DFT results

Ca2WMoO6 in C2/m by r²SCAN+U => effective mass of conduction electrons along a direction inclined 10° to the reciprocal lattice vector a* 0.64 m₀, conduction-band effective mass along b 1.3 m₀, electron effective mass at 10° from the c axis 1.5 m₀
ZrNb$_{5}$C$_{6}$ in C2/m by r2SCAN => second-order elastic constant C$_{46}$ 36.4 GPa
TmOs$_{2}$Si$_{2}$ in I4/mmm by r2SCAN => CIE L* 67, color coordinate a* 2, color parameter b* 1, CIE 1976 a,b chroma 3
Cs$_{2}$HgZn$_{3}$F$_{12}$ in C2/m by r2SCAN => formation energy per atom -2.31 eV per atom